When the (001) facet of barite-type TlO4Cl (t_film = 7.5 Å) is calculated with HSEsol+SOC, the calculated band gap is 5.94 eV.

We ran DFT-HSE06 on Si_P^0 in NiSiP2 [P-4m2] (32-atom simulation cell) and found that its density of states within about 0.4 eV of the Fermi level is 0.281 states/eV per atom.

When the (001) facet of K2TlVSe4 [I-42m] (t_film = 7.6 Å) is calculated with DFT-r2SCAN, the surface energy is 0.19 J/m2.

When the (110) facet of RuIr3 [P4/mmm] (t_film = 5.7 Å) is calculated with r2SCAN+SOC, the work function is 5.29 eV.